DFT results

Task: estimate the r²SCAN+rVV10 result for an ultrathin sheet of ordered PtSe₁.₅Te₀.₅ (C2/m) (2 monolayers).
Answer: EA 4.63 eV

Task: estimate the GAM result for a (010)-oriented surface of CuHgSI (Pna2₁) (film 4.2 angstroms in thickness).
Answer: EA 3.70 eV

Q: What does rev-vdW-DF2 give for an ultrathin sheet of CdCl₂ (R-3m) (3 monolayers)?
A: The EA is 4.59 eV.

Task: estimate the r2SCAN meta-GGA result for a sheet of ZrSeTe (P63mc) (1 layer).
Answer: EA 4.88 eV

Task: estimate the HSE06 hybrid DFT result for a (100)-oriented surface of KAuCl₂ (C2/m) (film 16.3 angstroms in thickness).
Answer: EA 2.29 eV

Task: estimate the EV93 result for a (001)-oriented surface of FeAsSe (P2₁/c) (film 10.8 angstroms in thickness).
Answer: EA 4.47 eV

Task: estimate the DFT (PBEsol) result for a (11-20)-oriented surface of SrPb₂Te₃ (P-3m1) (film 11.5 angstroms in thickness).
Answer: EA 3.52 eV

Q: What does DFT (PBEsol) give for a sheet of Hf2Sn2PtSe10?
A: The EA is 4.81 eV.

Task: estimate the mBEEF result for a (100)-oriented surface of K₂CdSnS₄ (C2) (film 10.6 angstroms in thickness).
Answer: EA 3.74 eV

Task: estimate the r2SCAN meta-GGA result for a (100)-oriented surface of orthorhombic LiInS₂ (film 10.3 angstroms in thickness).
Answer: EA 4.01 eV

Q: What does DFT (PBEsol) give for a (101)-oriented surface of Hg₂SiS₄ (I-42m) (film 15.1 angstroms in thickness)?
A: The EA is 4.73 eV.

Task: estimate the DFT (PBEsol) result for the (100) surface of Li2ZrO3 (Cmmm) (8.4 Å film).
Answer: EA 1.46 eV